{"compound": "BaCuSnSe3", "space_group": "P21/m", "method": "r2SCAN+rVV10", "first-neighbor distance r(Cu–Se) [Å]": 2.42, "first-neighbor distance r(Sn–Se) [Å]": 2.79, "first-neighbor distance r(Ba–Se) [Å]": 3.28}
{"compound": "tetragonal ScCu₂Zn₂", "space_group": "I4/mmm", "method": "r2SCAN meta-GGA", "smallest copper–copper separation d_min [Å]": 2.34, "first-neighbor distance r(Cu–Zn) [Å]": 2.48, "first-neighbor distance r(Sc–Cu) [Å]": 2.84}